Simulation summary

Within r2SCAN meta-GGA, Ta$_{3}$Ru$_{3}$GeSi$_{2}$ (P$\bar{6}$2m) is found to have a density of 12.11 g/cm³, a mean distance to the nearest neighbour of 2.511 Å, a lattice constant a of 6.329 Å, a lattice constant c of 3.855 Å and a mean distance from the Ta site to its 11 nearest neighbours of 2.842 Å.
bismuth nickelate (BiNiO$_{3}$) (R3c) was studied in PET-OMAD-S (machine-learned potential), where its elastic constant C44 equals 51.13 GPa, its Poisson's ratio (Hill average) equals 0.343, its longitudinal speed of sound in a polycrystal equals 4.676 km/s, its transverse speed of sound in a polycrystal equals 2.285 km/s and its elastic Debye temperature equals 342.4 K.
Ga2PN (Amm2) was studied in HSE06 hybrid DFT, where its calculated smallest direct gap equals 0.828 eV.
ordered SrHf$_{0.5}$Ti$_{0.5}$O$_{3}$ (P4/mmm) (under 10 GPa pressure) was studied in GGA-PBEsol, where its onset of strong absorption (10 per μm) equals 3.303 eV, its reflectance at 589 nm equals 18.03 %, its refractive index at 589 nm equals 2.476, its extinction coefficient at 589 nm equals 0.002, its refractive index at 193 nm equals 2.570 and its extinction coefficient at 193 nm equals 0.909.
CrFeCo4Al2 (R-3m) was studied in GGA-PBEsol, where its formation energy equals -0.29 eV/atom.
Experiment gives unstrained ZnS (phase not stated) a hole mass of 0.59 m_e. Within r2SCAN meta-GGA, 8H-ZnS (P63mc) (+2.4% biaxial strain in the (11-20) plane) is found to have a hole mass (harmonic mean over directions) of 0.464 m_e, an energy relative to the unstrained cell of 9.513 meV/atom and a mean in-plane stress, positive in tension of 3.341 GPa.
Within vdW-DF-C09, La2OsRhSi4 (Amm2) (remark: doubtful: it includes the strain energy of another functional's geometry) is found to have a formation energy of -0.84 eV/atom.
Within SevenNet-l3i5 (machine-learned potential), Sc$_{2}$PdGa$_{2}$ (P4/mbm) is found to have a lowest optical phonon at the zone centre (negative if imaginary) of 52.20 cm⁻¹.